Calculated properties

| Formula | Symmetry | Case | Method | Result |
|---|---|---|---|---|
| HfAu2 | P6/mmm | - | N12 | min. optical phonon freq. at Γ (imag. as negative) 72.31 cm⁻¹ |
| HfTiSi2O8 | C222 | under uniaxial strain of -0.75% in the [010] direction | PET-MAD-S 1.6+D3(BJ) (machine-learned potential) | energy relative to the unstrained structure 0.409 meV/atom; σ (uniaxial, tension positive) -1.589 GPa |